DFT results

amorphous InGaZnO4, O atom (bonded to 2 In and 1 Ga; 2.95 Å from the defect) at an O vacancy (charge 0; the missing O was bonded to 1 In and 3 Zn; nearest metals In at 1.6 Å, Zn at 1.8 Å, Zn at 2.2 Å, Zn at 2.6 Å and In at 3.2 Å) | r2SCAN (remark: not checked against measurements; a learned potential made the glass; with the core hole its sign may differ) | initial-state oxygen 1s core-electron binding energy minus its mean value in the film without defects: 0.15 eV | ΔE_B(O 1s, initial state) with respect to the same site in the defect-free cell: 0.00 eV